Calculated properties

With LDA, we obtain for the (1 1 0) facet of zinc-blende aluminum phosphide (11.7 Å thick) (remark: doubtful: it includes the strain energy of another functional's geometry) a surface energy γ of 1.07 J m⁻².
With HSE06@PBE, we obtain for the (11-20) facet of lanthanum yttrium oxide (LaYO3) (space group P3m1) (7.6 Å thick) an E_vac − E_VBM of 5.35 eV.
Calculations on TaCo2Cu intermetallic (space group P3m1) with PBEsol yield an atomic volume of 12.8 Å³ per atom.
With PBE, we obtain for the (0 0 1) facet of TaNb2 intermetallic (space group Fmmm) (7.0 Å thick) a DOS near EF (about ±0.2 eV) of 1.218 states/eV per atom.
Calculations on a neutral vacant B site (site 2 of 3) in GaB3As3Sb (space group Pmm2) (32-site supercell, all Δμ = 0 relative to the elemental phases) with PBE (remark: doubtful: it includes the strain energy of another functional's geometry) yield a ΔEf of 0.28 eV.
With PBEsol, we obtain for the (1 1 0) facet of B1 lithium chloride (7.2 Å thick) a CBM depth below vacuum of 1.61 eV.
With rSCAN, we obtain for fluorite-type nickel disilicide a DOS near EF (about ±0.4 eV) of 0.265 states/eV per atom.
Calculations on the (110) surface of L10 MnGa (space group P4/mmm) (7.7 Å film) with AM05 yield a magnetic moment per atom of 1.41 μ_B/atom.
With MACE-MPA-0 (machine-learned potential), we obtain for the (010) surface of GaAl4P4As (space group Cm) (7.9 Å film) a surface energy γ of 0.77 J m⁻².
With r²SCAN, we obtain for an As atom occupying an In lattice site (site 2 of 2) in AuSn2In2 intermetallic (space group C222) (25% As-doped) a lattice constant a of 6.474 Å, a cell length b of 11.69 Å, a c of 6.445 Å, an average bond length at the dopant site (4 nearest neighbors) of 2.803 Å and a per-atom volume change ΔV/V0 of -2.691 %.
Calculations on CoNi2Cu2 (space group I4/mmm) with EAM (force field) yield an atomic volume of 11.3 Å³ per atom.
With PBEsol, we obtain for the (1 1 0) facet of CrCo2 intermetallic (space group I4/mmm) (10.4 Å thick) (remark: doubtful) a theoretical band gap Eg of 0.00 eV.